First-principles data

CuScSn2Se5 [Cmc21]
functional: r2SCAN+rVV10
Cu 3d partial density of states at the Fermi level per eV per Cu atom: 0.61
Sc 3d partial density of states at the Fermi level per eV per Sc atom: 0.24
Sn 5s partial density of states at the Fermi level per eV per Sn atom: 0.24
Sn 5p partial density of states at the Fermi level per eV per Sn atom: 0.20
Se 4p partial density of states at the Fermi level per eV per Se atom: 0.54

ScFe4As12 [Im-3]
functional: r²SCAN
Sc 3d partial density of states at the Fermi level per eV per Sc atom: 0.33
Fe 3d partial density of states at the Fermi level per eV per Fe atom: 0.59
As 4s partial density of states at the Fermi level per eV per As atom: 0.009
As 4p partial density of states at the Fermi level per eV per As atom: 0.10

Ca2PdPt4Sn3 [P-4m2]
functional: r²SCAN
Ca 3d partial density of states at the Fermi level per eV per Ca atom: 0.21
Pd 4d partial density of states at the Fermi level per eV per Pd atom: 0.27
Pt 5d partial density of states at the Fermi level per eV per Pt atom: 0.21
Sn 5s partial density of states at the Fermi level per eV per Sn atom: 0.055
Sn 5p partial density of states at the Fermi level per eV per Sn atom: 0.44

monoclinic NiPd₃Sn₆ [#14]
functional: r²SCAN
Ni 3d partial density of states at the Fermi level per eV per Ni atom: 0.34
Pd 4d partial density of states at the Fermi level per eV per Pd atom: 0.20
Sn 5s partial density of states at the Fermi level per eV per Sn atom: 0.086
Sn 5p partial density of states at the Fermi level per eV per Sn atom: 0.35

AgAu2In2 [P4/mbm]
functional: r²SCAN
Ag 4d partial density of states at the Fermi level per eV per Ag atom: 0.032
Au 5d partial density of states at the Fermi level per eV per Au atom: 0.086
In 5s partial density of states at the Fermi level per eV per In atom: 0.20
In 5p partial density of states at the Fermi level per eV per In atom: 0.25

orthorhombic Au₃Ba₂Zn₂ [#63]
functional: r²SCAN
Ba 5d partial density of states at the Fermi level per eV per Ba atom: 0.75
Au 5d partial density of states at the Fermi level per eV per Au atom: 0.045
Zn 3d partial density of states at the Fermi level per eV per Zn atom: 0.005

CaCu5-type Ir₅Th
functional: r²SCAN
Th 6d partial density of states at the Fermi level per eV per Th atom: 0.37
Th 5f partial density of states at the Fermi level per eV per Th atom: 0.25
Ir 5d partial density of states at the Fermi level per eV per Ir atom: 0.96

rhombohedral Ag₃Pd₃Te₈ [#166]
functional: r2SCAN+rVV10
Ag 4d partial density of states at the Fermi level per eV per Ag atom: 0.20
Pd 4d partial density of states at the Fermi level per eV per Pd atom: 0.45
Te 5s partial density of states at the Fermi level per eV per Te atom: 0.038
Te 5p partial density of states at the Fermi level per eV per Te atom: 0.87

CaIn6 [P4/nbm]
functional: r²SCAN
Ca 3d partial density of states at the Fermi level per eV per Ca atom: 0.37
In 5s partial density of states at the Fermi level per eV per In atom: 0.064
In 5p partial density of states at the Fermi level per eV per In atom: 0.29

orthorhombic Pt₅Si₂Y [#71]
functional: r²SCAN
Y 4d partial density of states at the Fermi level per eV per Y atom: 0.41
Pt 5d partial density of states at the Fermi level per eV per Pt atom: 0.32
Si 3p partial density of states at the Fermi level per eV per Si atom: 0.27

Ca2PdCu2 [Immm]
functional: r²SCAN
Ca 3d partial density of states at the Fermi level per eV per Ca atom: 0.37
Pd 4d partial density of states at the Fermi level per eV per Pd atom: 0.16
Cu 3d partial density of states at the Fermi level per eV per Cu atom: 0.074

orthorhombic CoIrRu [#63]
functional: r²SCAN
Co 3d partial density of states at the Fermi level per eV per Co atom: 0.91
Ru 4d partial density of states at the Fermi level per eV per Ru atom: 1.20
Ir 5d partial density of states at the Fermi level per eV per Ir atom: 0.84